{"compound": "trigonal Al3P2As", "space_group": "P3m1", "system": "-3.6% biaxial strain in the (0001) plane, other dimensions held", "method": "DFT (PBEsol)", "low-frequency dielectric constant": 10.5}
{"compound": "hexagonal La2O3", "space_group": "P-3m1", "system": "+2% uniaxial strain along [0001]", "method": "DFT (PBE)", "low-frequency dielectric constant": 32.4, "experiment": "unstrained La2O3 (P-3m1): static permittivity = 30 (approximate value)"}
{"compound": "orthorhombic SnWO5 (tin tungsten oxide)", "space_group": "Pmc2_1", "system": "+1% uniaxial strain along [001]", "method": "DFT (PBEsol)", "low-frequency dielectric constant": 8.6}
{"compound": "Cd4SeS3", "space_group": "P-43m", "method": "DFT (PBEsol)", "remark": "doubtful", "low-frequency dielectric constant": 10.5}